DFT results

transition-state theory on r²SCAN+rVV10 (no better than guessing on published processes) predicts that the initial uptake of bis(ethylcyclopentadienyl)ruthenium after the inhibitor pentanenitrile (100 Pa; a layer with a one-molecule gap in each cell wherever it stays) on bare Ru(0001) against SiOCH (modelled by methylated amorphous SiO2 with 2.8 Si-CH3 and 1.4 OH per nm²) (precursor supplied at 10 Pa) (remark: this method missed its lab check on sticking probabilities; first steps on ideal surfaces, not a film's selectivity; one patch of a glass that a learned potential made; the limits are for a further step that takes 1 s or no time; the slab may have a lower form; this approach missed its lab check on selectivity; uptake on Ru(0001) is rough; uptake on SiOCH may be too high) has a lower limit of log10 of the uptake rate on Ru(0001) over that on SiOCH (150 °C) of 17.4 and a upper limit of log10 of the uptake rate on Ru(0001) over that on SiOCH (150 °C) of 21.3.